Relaxed structures from a DFT study of an N vacancy near the interface of HfO2 on GaN(0001)

They can include metastable forms and reference structures, such as a clean host or a free molecule. Learned potentials proposed many of the starting structures, and made any amorphous part.

A periodic cell (Ga75H4Hf36N74O73, charge +2, net moment 1 μB), relaxed in r2SCAN:
262
Lattice="11.4785 0 0 -0.4415 11.47 0 0.3635 -0.1144 23.3649" pbc="T T T"
N 6.747 0.435 0.063
N 0.647 1.676 0.063
N 8.992 2.647 0.094
N 5.8 3.42 0.097
N 11.108 4.744 0.082
N 10.301 7.888 0.063
N 1.012 10.304 0.057
N 2.645 3.974 0.241
N 8.076 5.639 0.215
N 4.927 6.425 0.172
O 1.908 7.106 0.188
N 7.034 8.645 0.174
N 4.2 9.382 0.196
N 3.688 1.009 0.261
N 9.367 10.969 0.273
Ga 0.542 8.527 0.702
Ga 8.846 9.11 0.695
Ga 2.828 10.628 0.715
Ga 8.509 0.882 0.771
Ga 5.419 1.661 0.846
Ga 10.764 2.962 0.807
Ga 7.56 3.809 0.795
Ga 4.43 4.607 0.76
Ga 1.351 5.284 0.813
Ga 9.905 6.112 0.782
Ga 5.88 10.092 0.827
Ga 2.31 2.208 0.937
Ga 6.692 6.88 0.95
Ga 3.658 7.678 0.93
Ga -0.304 11.461 0.928
N 8.505 0.788 2.728
N 4.489 4.603 2.747
N 9.825 6.114 2.733
N 0.554 8.424 2.672
N 8.924 9.161 2.688
N 2.765 10.698 2.713
N 0.103 -0.012 2.823
N 5.406 1.558 2.775
N 2.305 2.264 2.845
N 10.727 3.031 2.765
N 7.613 3.837 2.752
N 1.406 5.366 2.753
N 6.716 6.877 2.845
N 3.613 7.652 2.829
N 5.865 9.994 2.779
Ga 6.747 0.294 3.412
Ga 3.651 0.991 3.417
Ga 8.945 2.557 3.4
Ga 5.832 3.35 3.398
Ga 2.739 4.083 3.404
Ga 11.131 4.83 3.406
Ga 8.068 5.606 3.424
Ga 4.935 6.359 3.44
Ga 1.834 7.144 3.411
Ga 10.257 7.912 3.359
Ga 7.174 8.691 3.404
Ga 4.093 9.458 3.402
Ga 1.017 10.181 3.399
Ga 9.349 10.938 3.386
Ga 0.537 1.771 3.47
N 5.838 3.321 5.348
N 10.25 7.898 5.327
N 9.364 10.939 5.34
N 6.737 0.254 5.353
N 3.635 1 5.358
N 0.529 1.774 5.4
N 8.939 2.542 5.359
N 2.735 4.079 5.359
N 11.128 4.833 5.363
N 8.052 5.608 5.371
N 4.945 6.373 5.378
N 1.844 7.131 5.361
N 7.168 8.665 5.355
N 4.077 9.425 5.353
N 0.983 10.177 5.352
Ga 11.567 -0.021 5.994
Ga 8.499 0.75 5.997
Ga 5.407 1.522 5.967
Ga 2.309 2.283 5.985
Ga 10.693 3.058 6.032
Ga 7.61 3.817 5.988
Ga 4.506 4.587 5.988
Ga 1.41 5.347 6.01
Ga 9.817 6.121 6.006
Ga 6.716 6.886 6.003
Ga 3.615 7.646 6
Ga 0.522 8.4 6.01
Ga 8.927 9.163 6.009
Ga 5.843 9.935 5.992
Ga 2.749 10.687 5.997
N 11.564 -0.013 7.948
N 5.409 1.496 7.904
N 2.306 2.275 7.932
N 7.612 3.803 7.94
N 4.511 4.578 7.931
N 5.829 9.914 7.942
N 2.737 10.678 7.944
N 8.497 0.727 7.952
N 10.701 3.055 8.005
N 1.408 5.339 7.977
N 9.807 6.11 7.97
N 6.702 6.881 7.962
N 3.602 7.631 7.96
N 0.51 8.387 7.969
N 8.921 9.16 7.969
Ga 3.644 1.002 8.532
Ga 5.828 3.279 8.518
Ga 6.719 0.22 8.568
Ga 0.558 1.754 8.596
Ga 8.921 2.507 8.569
Ga 2.754 4.055 8.553
Ga 11.124 4.855 8.64
Ga 8.029 5.602 8.569
Ga 4.93 6.36 8.591
Ga 1.842 7.125 8.609
Ga 10.221 7.889 8.646
Ga 7.154 8.665 8.626
Ga 4.069 9.412 8.588
Ga 0.961 10.181 8.568
Ga 9.379 10.93 8.629
N 5.825 3.252 10.445
N 6.721 0.198 10.515
N 3.663 0.997 10.461
N 8.917 2.48 10.547
N 2.784 4.033 10.5
N 7.997 5.587 10.519
N 4.046 9.409 10.548
N 0.946 10.181 10.509
N 0.584 1.758 10.585
N 4.896 6.353 10.563
N 1.816 7.11 10.6
N 10.204 7.879 10.612
N 7.136 8.672 10.586
N 9.397 10.928 10.599
N 11.129 4.858 10.661
Ga 7.563 3.783 11.008
Ga 8.462 0.665 11.141
Ga 5.421 1.488 11.136
Ga 2.394 2.258 11.121
Ga 10.692 3.032 11.066
Ga 4.551 4.527 11.125
Ga 6.686 6.888 11.137
Ga 0.485 8.432 11.141
Ga 2.72 10.706 11.068
Ga 1.494 5.276 11.157
Ga 3.58 7.651 11.192
Ga 5.789 9.935 11.245
Ga 11.593 -0.033 11.253
Ga 9.716 6.116 11.287
Ga 8.893 9.157 11.346
O 5.401 1.254 12.947
O 10.599 2.816 12.936
O 7.497 3.649 12.872
H 8.856 9.261 12.9
O 2.481 10.999 12.858
O 2.533 2.332 13.033
O 4.836 4.218 12.96
O 2.11 5.248 12.99
O 6.407 6.861 12.986
O 0.638 8.579 13.035
O 0.327 0.063 13.145
O 8.319 0.605 13.078
O 9.234 6.224 13.059
O 3.384 7.854 13.089
O 5.649 9.928 13.109
Hf 8.8 2.468 13.849
Hf 1.544 7.003 13.948
Hf 0.704 1.925 13.951
Hf 3.936 0.789 14.102
Hf 6.5 5.077 14.083
Hf 5.121 7.989 14.175
Hf 1.218 10.166 14.343
Hf 3.409 4.342 14.37
O 4.716 6.026 14.634
Hf 6.869 11.028 14.552
O 11.437 5.944 14.694
O 6.799 8.978 14.942
O 8.779 4.127 15.007
Hf 9.419 6.205 14.991
O 1.832 0.793 15.201
O 1.497 3.376 15.198
O 3.074 10.431 15.151
O 10.438 1.872 15.377
O 5.589 0.33 15.496
O 7.73 1.723 15.508
O 4.025 2.46 15.456
O 2.416 5.842 15.527
O 1.457 8.242 15.544
O 7.408 6.354 15.606
O 5.945 4.084 15.762
O 11.321 10.147 15.817
O 8.533 10.696 15.857
O 4.26 8.35 16.135
O 9.668 7.928 16.217
Hf 0.674 4.877 16.356
Hf 10.635 0.139 16.607
Hf 6.019 2.164 16.624
Hf 7.762 8.729 16.636
Hf 9.26 3.162 16.835
O 9.948 5.214 16.764
Hf 4.206 10.369 16.825
Hf 2.502 2.069 16.916
Hf 2.932 7.151 17.049
O 6.238 10.108 17.125
Hf -0.044 8.56 17.221
O 4.479 5.743 17.334
Hf 6.535 5.432 17.411
O 2.272 4.067 17.5
O 0.692 6.525 17.533
O 7.455 3.418 17.552
O 3.473 0.381 17.68
O 0.814 1.317 17.721
O 11.249 3.676 17.751
O 6.763 7.462 17.919
O 9.683 1.408 18.003
O 1.936 8.858 17.994
O 10.602 10.24 18.173
O 6.033 0.861 18.273
O 4.136 2.685 18.296
O 8.188 9.477 18.636
O 8.361 5.79 18.728
Hf 10.327 5.555 18.804
O 4.378 9.775 18.829
Hf 3.681 4.652 18.885
O 3.11 6.769 19.134
O 10.372 7.628 19.066
Hf 6.37 10.489 19.137
Hf 11.166 2.203 19.185
O 5.795 4.708 19.199
Hf 4.301 1.015 19.597
O 9.771 3.693 19.605
Hf 7.883 7.543 19.68
Hf 2.848 8.924 19.793
Hf 9.614 10.403 19.925
O 1.809 4.723 20.138
O 8.334 0.094 20.353
O 11.233 0.58 20.41
O 6.403 8.846 20.401
O 2.478 10.785 20.485
O 5.721 -0.052 20.706
O 2.58 1.796 20.779
O 5.47 2.379 20.761
O 1.297 7.729 20.855
O 10.156 5.851 21.001
O 9.02 8.718 21
Hf 6.091 4.327 21.124
O 4.065 4.752 21.088
O 11.263 9.826 21.099
O 11.491 2.967 21.176
O 6.893 6.387 21.159
O 3.944 7.907 21.248
O 7.869 3.255 21.268
Hf 2.651 6.314 21.276
Hf 10.818 7.805 21.27
Hf 1.391 -0.006 21.538
Hf 7.072 1.247 21.459
Hf 9.807 3.913 21.646
Hf 1.891 3.463 21.736
Hf 5.786 7.975 22.062
H 4.065 1.012 22.613
H 8.248 5.796 22.608
H 9.788 10.886 22.622

A periodic cell (Ga75H4Hf36N74O73, charge +1), relaxed in r2SCAN:
262
Lattice="11.4785 0 0 -0.4415 11.47 0 0.3635 -0.1144 23.3649" pbc="T T T"
N 6.737 0.421 0.072
N 0.623 1.645 0.064
N 8.961 2.59 0.085
N 5.801 3.389 0.095
N 10.946 4.68 0.095
N 10.294 7.878 0.075
N 0.997 10.318 0.063
N 2.686 3.837 0.248
N 8.037 5.631 0.233
N 4.904 6.41 0.164
O 1.949 7.339 0.207
N 7.029 8.632 0.189
N 4.226 9.385 0.198
N 3.691 0.951 0.266
N 9.35 10.943 0.29
Ga 1.335 5.32 0.49
Ga 0.538 8.548 0.717
Ga 8.837 9.087 0.707
Ga 2.823 10.59 0.713
Ga 8.492 0.851 0.784
Ga 5.404 1.638 0.849
Ga 10.737 2.919 0.817
Ga 7.557 3.785 0.789
Ga 4.41 4.573 0.75
Ga 9.87 6.103 0.801
Ga 5.885 10.091 0.835
Ga 2.296 2.135 0.941
Ga 3.667 7.696 0.943
Ga -0.322 11.447 0.936
Ga 6.666 6.863 0.953
N 1.394 5.364 2.598
N 8.493 0.773 2.744
N 4.483 4.59 2.739
N 9.806 6.112 2.747
N 0.531 8.426 2.688
N 8.91 9.149 2.701
N 2.755 10.68 2.72
N 5.395 1.544 2.781
N 10.714 3.009 2.772
N 7.604 3.822 2.753
N 3.616 7.646 2.841
N 5.858 9.984 2.792
N -0.353 11.442 2.835
N 2.288 2.234 2.852
N 6.703 6.864 2.851
Ga 2.701 4.087 3.325
Ga 11.15 4.827 3.338
Ga 6.736 0.283 3.42
Ga 3.639 0.976 3.419
Ga 8.934 2.547 3.403
Ga 5.819 3.339 3.393
Ga 8.056 5.593 3.424
Ga 4.923 6.343 3.438
Ga 1.817 7.109 3.35
Ga 10.247 7.905 3.366
Ga 7.161 8.677 3.408
Ga 4.085 9.447 3.41
Ga 1.007 10.169 3.407
Ga 9.337 10.924 3.394
Ga 0.524 1.754 3.473
N 5.828 3.31 5.347
N 2.719 4.074 5.315
N 11.127 4.826 5.326
N 1.834 7.117 5.329
N 10.24 7.891 5.336
N 6.729 0.245 5.363
N 3.628 0.991 5.363
N 0.518 1.763 5.405
N 8.928 2.533 5.365
N 8.042 5.597 5.374
N 4.938 6.362 5.379
N 7.158 8.655 5.364
N 4.069 9.418 5.363
N 0.975 10.17 5.362
N 9.354 10.93 5.351
Ga 11.558 -0.03 5.998
Ga 8.492 0.742 6.002
Ga 5.398 1.514 5.968
Ga 2.3 2.284 5.964
Ga 10.688 3.059 6.015
Ga 7.598 3.809 5.986
Ga 4.486 4.575 5.967
Ga 1.402 5.338 5.985
Ga 9.816 6.106 5.989
Ga 6.706 6.875 6.003
Ga 3.599 7.633 5.983
Ga 0.519 8.385 5.997
Ga 8.918 9.153 6.014
Ga 5.834 9.926 5.996
Ga 2.74 10.68 6
N 5.402 1.491 7.907
N 2.299 2.273 7.92
N 7.604 3.798 7.941
N 4.5 4.571 7.919
N 5.823 9.909 7.947
N 2.73 10.673 7.948
N 11.557 -0.019 7.953
N 8.491 0.722 7.958
N 10.694 3.052 7.997
N 1.401 5.333 7.962
N 9.802 6.101 7.961
N 6.696 6.875 7.965
N 3.594 7.626 7.952
N 0.506 8.38 7.964
N 8.914 9.154 7.976
Ga 3.635 1 8.527
Ga 5.819 3.277 8.514
Ga 2.745 4.051 8.544
Ga 6.713 0.215 8.572
Ga 0.552 1.752 8.587
Ga 8.915 2.504 8.567
Ga 11.119 4.849 8.632
Ga 8.025 5.596 8.567
Ga 4.921 6.354 8.581
Ga 1.836 7.118 8.601
Ga 10.218 7.88 8.639
Ga 7.147 8.66 8.629
Ga 4.062 9.405 8.587
Ga 0.955 10.174 8.566
Ga 9.373 10.925 8.635
N 5.821 3.252 10.443
N 6.717 0.196 10.521
N 3.655 0.996 10.457
N 8.911 2.478 10.547
N 2.779 4.031 10.492
N 7.995 5.584 10.52
N 4.043 9.407 10.55
N 0.942 10.179 10.509
N 0.578 1.756 10.578
N 4.891 6.351 10.557
N 1.813 7.107 10.595
N 10.201 7.874 10.608
N 7.131 8.672 10.589
N 9.392 10.927 10.606
N 11.126 4.854 10.657
Ga 7.559 3.78 11.015
Ga 5.413 1.488 11.131
Ga 2.386 2.257 11.119
Ga 10.688 3.028 11.066
Ga 4.545 4.526 11.121
Ga 6.681 6.886 11.133
Ga 0.482 8.429 11.139
Ga 2.716 10.704 11.069
Ga 8.457 0.664 11.152
Ga 1.49 5.274 11.154
Ga 3.577 7.648 11.192
Ga 11.59 -0.033 11.256
Ga 9.713 6.112 11.29
Ga 8.891 9.152 11.346
Ga 5.785 9.935 11.255
O 5.389 1.266 12.94
O 10.597 2.811 12.935
O 7.502 3.652 12.881
H 8.864 9.25 12.9
O 2.484 10.999 12.86
O 2.525 2.336 13.027
O 4.836 4.225 12.953
O 2.109 5.251 12.983
O 6.413 6.872 12.982
O 0.638 8.582 13.031
O 0.33 0.068 13.146
O 8.315 0.606 13.091
O 9.24 6.221 13.064
O 3.391 7.857 13.088
O 5.647 9.931 13.121
Hf 8.803 2.471 13.868
Hf 1.546 7.007 13.944
Hf 0.703 1.931 13.96
Hf 3.936 0.795 14.106
Hf 6.5 5.087 14.085
Hf 5.135 8.007 14.174
Hf 3.411 4.35 14.367
Hf 1.224 10.167 14.35
O 4.72 6.035 14.626
Hf 6.884 11.044 14.589
O 11.442 5.95 14.697
O 6.821 8.989 14.948
O 8.806 4.127 15.019
Hf 9.424 6.21 15.001
O 1.838 0.8 15.201
O 1.499 3.387 15.199
O 3.079 10.44 15.157
O 10.449 1.876 15.384
O 4.022 2.477 15.442
O 5.587 0.35 15.502
O 7.735 1.723 15.521
O 2.422 5.845 15.522
O 1.471 8.251 15.53
O 7.414 6.352 15.6
O 5.958 4.089 15.758
O -0.142 10.155 15.831
O 8.555 10.713 15.872
O 4.284 8.366 16.127
O 9.679 7.939 16.216
Hf 0.681 4.889 16.366
Hf 10.667 0.158 16.635
Hf 6.007 2.183 16.649
Hf 7.784 8.755 16.648
O 9.953 5.233 16.779
Hf 4.216 10.381 16.832
Hf 2.519 2.089 16.918
Hf 9.273 3.167 16.857
Hf 2.95 7.165 17.036
O 6.251 10.131 17.122
Hf -0.031 8.566 17.239
O 4.494 5.745 17.313
Hf 6.541 5.443 17.419
O 2.277 4.073 17.513
O 0.715 6.543 17.528
O 7.46 3.434 17.561
O 3.496 0.41 17.679
O 0.832 1.325 17.719
O 11.254 3.679 17.744
O 6.786 7.476 17.915
O 9.71 1.423 18.02
O 1.958 8.887 17.969
O 10.617 10.248 18.191
O 6.065 0.877 18.276
O 4.194 2.717 18.255
O 8.197 9.501 18.646
O 8.366 5.794 18.749
Hf 10.329 5.561 18.826
O 4.395 9.806 18.832
Hf 3.687 4.688 18.899
O 3.145 6.807 19.093
O 10.383 7.637 19.062
Hf 11.212 2.228 19.21
O 5.797 4.757 19.218
Hf 6.382 10.515 19.152
Hf 4.324 1.043 19.602
O 9.813 3.697 19.628
Hf 7.888 7.556 19.693
Hf 2.864 8.924 19.785
Hf 9.62 10.42 19.942
O 1.854 4.772 20.132
O 8.346 0.115 20.375
O 11.242 0.594 20.415
O 6.413 8.865 20.41
O 2.489 10.775 20.505
O 5.74 -0.017 20.716
O 2.612 1.804 20.712
O 5.499 2.409 20.744
O 1.301 7.743 20.823
O 10.164 5.864 21.009
O 9.032 8.721 21.003
Hf 6.106 4.355 21.141
O 4.059 4.752 21.111
O 11.259 9.839 21.121
O 11.565 2.993 21.179
O 6.901 6.408 21.164
O 3.955 7.926 21.237
O 7.886 3.303 21.282
Hf 2.636 6.341 21.333
Hf 10.83 7.808 21.29
Hf 1.4 -0.005 21.55
Hf 7.094 1.289 21.485
Hf 1.988 3.488 21.741
Hf 9.87 3.915 21.695
Hf 5.781 7.986 22.07
H 4.071 0.957 22.618
H 8.231 5.776 22.619
H 9.776 10.862 22.641

A periodic cell (Ga75H4Hf36N74O73, charge -1), relaxed in r2SCAN:
262
Lattice="11.4785 0 0 -0.4415 11.47 0 0.3635 -0.1144 23.3649" pbc="T T T"
N 6.715 0.458 0.075
N 8.935 2.601 0.062
N 5.777 3.439 0.059
N 2.6 3.86 0.121
N 10.868 4.68 0.087
N 10.346 7.887 0.135
N 0.989 10.334 0.09
N 0.544 1.612 0.17
N 4.727 6.482 0.176
N 7.012 8.656 0.228
N 4.195 9.444 0.204
N 7.968 5.689 0.286
N 9.314 10.931 0.325
N 3.683 0.999 0.389
Ga 1.247 5.333 0.425
Ga 4.331 4.611 0.703
Ga 0.748 8.472 0.75
Ga 8.846 9.073 0.742
Ga 8.475 0.864 0.776
Ga 10.713 2.918 0.818
Ga 7.551 3.819 0.761
Ga 9.834 6.119 0.812
Ga 5.866 10.129 0.849
Ga 2.8 10.641 0.765
Ga 5.394 1.681 0.859
Ga 2.227 2.173 0.924
Ga 3.317 7.774 0.904
Ga 6.569 6.895 0.96
Ga -0.359 11.413 0.979
N 1.353 5.374 2.609
N 8.465 0.786 2.75
N 7.57 3.837 2.743
N 4.436 4.601 2.709
N 8.875 9.155 2.735
N 5.378 1.573 2.799
N 10.671 3.026 2.784
N 9.768 6.124 2.768
N 3.568 7.667 2.847
N 0.496 8.431 2.755
N 5.822 10.007 2.805
N 2.72 10.698 2.766
N 2.252 2.272 2.851
N 6.65 6.878 2.86
N -0.385 11.439 2.881
Ga 2.66 4.11 3.33
Ga 11.113 4.84 3.344
Ga 6.708 0.305 3.428
Ga 3.608 1.009 3.407
Ga 8.896 2.563 3.403
Ga 5.786 3.369 3.384
Ga 8.015 5.609 3.417
Ga 4.863 6.366 3.411
Ga 1.784 7.118 3.38
Ga 10.218 7.913 3.381
Ga 7.12 8.689 3.412
Ga 4.05 9.451 3.412
Ga 0.975 10.171 3.44
Ga 9.302 10.933 3.412
Ga 0.489 1.769 3.466
N 5.799 3.332 5.345
N 2.689 4.091 5.324
N 11.093 4.839 5.34
N 6.699 0.262 5.374
N 3.6 1.011 5.362
N 0.486 1.777 5.407
N 8.893 2.547 5.372
N 8.008 5.611 5.375
N 4.903 6.374 5.371
N 1.802 7.124 5.361
N 10.205 7.901 5.36
N 7.124 8.668 5.373
N 4.042 9.432 5.374
N 0.946 10.183 5.395
N 9.318 10.943 5.371
Ga 11.526 -0.015 6.005
Ga 8.459 0.759 6.014
Ga 5.369 1.535 5.968
Ga 2.269 2.297 5.961
Ga 10.654 3.071 6.019
Ga 7.567 3.825 5.99
Ga 4.457 4.592 5.969
Ga 1.368 5.347 5.997
Ga 9.779 6.117 5.998
Ga 6.67 6.885 6.001
Ga 3.571 7.646 5.986
Ga 0.485 8.395 6.011
Ga 8.885 9.164 6.026
Ga 5.804 9.942 6.002
Ga 2.716 10.698 6.001
N 5.38 1.509 7.91
N 2.272 2.284 7.915
N 7.58 3.812 7.946
N 4.479 4.583 7.921
N 2.709 10.688 7.949
N 11.526 -0.005 7.96
N 8.462 0.737 7.97
N 10.663 3.064 8.002
N 1.37 5.342 7.973
N 9.771 6.111 7.973
N 6.671 6.885 7.97
N 3.57 7.639 7.957
N 0.475 8.392 7.977
N 8.887 9.167 7.989
N 5.798 9.927 7.954
Ga 3.61 1.015 8.528
Ga 5.801 3.291 8.528
Ga 2.721 4.059 8.539
Ga 6.686 0.231 8.589
Ga 0.525 1.766 8.591
Ga 8.886 2.517 8.585
Ga 11.086 4.859 8.645
Ga 7.998 5.605 8.588
Ga 4.896 6.366 8.584
Ga 1.811 7.13 8.602
Ga 7.119 8.674 8.636
Ga 4.038 9.42 8.592
Ga 0.932 10.19 8.565
Ga 9.344 10.94 8.648
Ga 10.187 7.888 8.653
N 6.694 0.211 10.536
N 3.635 1.011 10.451
N 5.812 3.266 10.455
N 2.761 4.038 10.477
N 7.974 5.59 10.545
N 4.026 9.421 10.549
N 0.926 10.194 10.501
N 0.558 1.768 10.57
N 8.887 2.486 10.557
N 4.871 6.363 10.554
N 1.79 7.118 10.587
N 10.174 7.879 10.621
N 7.109 8.688 10.59
N 9.366 10.94 10.616
N 11.095 4.863 10.665
Ga 5.385 1.503 11.15
Ga 2.366 2.268 11.125
Ga 10.665 3.031 11.084
Ga 7.545 3.783 11.069
Ga 4.521 4.536 11.118
Ga 1.466 5.279 11.138
Ga 6.659 6.902 11.136
Ga 0.46 8.446 11.131
Ga 2.699 10.721 11.077
Ga 8.432 0.676 11.19
Ga 3.556 7.661 11.187
Ga 11.573 -0.021 11.255
Ga 9.688 6.122 11.333
Ga 5.763 9.95 11.276
Ga 8.868 9.165 11.356
O 5.349 1.299 12.948
O 10.588 2.79 12.933
O 7.532 3.665 12.939
O 4.827 4.237 12.937
O 2.087 5.255 12.937
H 8.842 9.246 12.906
O 2.5 11.01 12.861
O 2.515 2.363 13.01
O 6.414 6.912 12.976
O 0.618 8.603 13.006
O 0.332 0.061 13.123
O 8.295 0.603 13.117
O 9.226 6.209 13.117
O 3.379 7.864 13.069
O 5.638 9.93 13.135
Hf 8.822 2.449 13.948
Hf 1.531 7.014 13.896
Hf 0.693 1.913 13.979
Hf 6.469 5.119 14.072
Hf 3.92 0.819 14.155
Hf 5.126 8.041 14.171
Hf 3.375 4.327 14.346
Hf 1.236 10.172 14.344
O 4.728 6.046 14.61
O 11.443 5.955 14.688
Hf 6.895 11.052 14.663
O 6.813 8.972 14.977
O 1.51 3.407 15.143
O 8.983 4.077 15.108
Hf 9.447 6.141 15.059
O 1.876 0.792 15.154
O 3.094 10.434 15.153
O 10.467 1.779 15.345
O 2.433 5.873 15.42
O 5.576 0.386 15.525
O 3.981 2.52 15.453
O 1.498 8.256 15.472
O 7.774 1.689 15.568
O 7.447 6.313 15.601
O 6.033 4.082 15.735
O -0.145 10.117 15.804
O 8.544 10.66 15.876
O 4.303 8.374 16.103
Hf 0.71 4.89 16.337
O 9.687 7.884 16.286
Hf 10.704 0.133 16.663
Hf 5.986 2.224 16.695
Hf 7.808 8.772 16.671
Hf 4.205 10.383 16.84
O 10.053 5.197 16.92
Hf 2.478 2.162 17.029
Hf 9.365 3.103 16.976
Hf 2.979 7.135 16.971
O 6.239 10.164 17.116
Hf 0.017 8.563 17.225
O 4.578 5.777 17.268
O 11.477 3.377 17.445
O 2.403 4.283 17.386
Hf 6.585 5.442 17.409
O 0.778 6.567 17.473
O 3.589 0.515 17.646
O 0.864 1.034 17.572
O 7.511 3.477 17.606
O 6.782 7.482 17.908
O 2.03 8.907 17.873
O 9.796 1.381 18.048
O 4.462 2.865 18.093
O 10.579 10.176 18.194
O 6.112 0.91 18.331
O 8.142 9.513 18.686
O 4.403 9.814 18.832
Hf 3.722 4.737 18.852
Hf 10.391 5.718 18.884
O 8.44 5.902 18.86
O 3.173 6.819 19.026
O 10.678 7.705 19.126
Hf 11.577 2.203 19.155
Hf 6.344 10.566 19.165
O 2.253 2.453 19.253
O 5.828 4.917 19.255
O 10.133 3.721 19.509
Hf 4.298 1.215 19.562
Hf 2.857 8.896 19.72
Hf 7.72 7.598 19.771
Hf 9.623 10.43 19.944
O 1.804 4.953 20.233
O 2.27 10.669 20.347
O 8.334 0.119 20.42
O 11.312 0.584 20.364
O 6.336 8.946 20.498
O 5.678 0.07 20.719
O 5.563 2.507 20.652
O 1.368 7.777 20.948
O 9.025 8.641 20.951
Hf 6.184 4.402 21.138
O 4.036 4.66 21.067
O 10.22 5.848 21.055
O 0.296 2.949 21.208
O 7.971 3.381 21.217
O 3.949 7.901 21.191
O 11.142 9.847 21.241
O 6.833 6.46 21.259
O 2.982 1.447 21.362
Hf 2.675 6.341 21.402
Hf 10.865 7.824 21.351
Hf 7.079 1.316 21.469
Hf 2.26 3.3 21.467
Hf 1.418 -0.063 21.618
Hf 10.021 3.876 21.625
Hf 5.683 8.072 22.173
H 3.979 0.984 22.736
H 8.231 5.794 22.656
H 9.778 10.827 22.678
